Calculated properties

B4N2PAs (space group P3m1) | SevenNet-0 (machine-learned potential) (remark: doubtful: it relaxed to a cell whose proportions differ from the given one's by over 8%) | K0 320 GPa